MoI adsorbate on the mixed molybdenum/nitrogen termination of beta-Mo2N(001) by rev-vdW-DF2 → nearest-neighbour Mo_ads–N_surf distance 2.02 Å, nearest-neighbour distance from adsorbate Mo to surface Mo 2.22 Å, nearest-neighbour I_ads–Mo_surf distance 2.97 Å, internal Mo-I bond length of the adsorbate 2.87 Å